## BaSr3Bi2O (I4mm)
HSE06 + spin-orbit coupling results
intrinsic charge-carrier density (ni, 600 K): 2.1e+16 cm^-3
intrinsic charge-carrier density (ni, 900 K): 3.9e+17 cm^-3

## double perovskite Ba2ZnMoO6
r²SCAN results
ω_max: 779 cm⁻¹
mean phonon frequency: 297 cm⁻¹
Debye temperature from the mean phonon frequency: 569 K
maximum phonon gap: 95 cm⁻¹
zero-point vibrational energy (ZPVE): 55.2 meV per atom
gravimetric heat capacity at constant volume (298 K): 0.384 J/g·K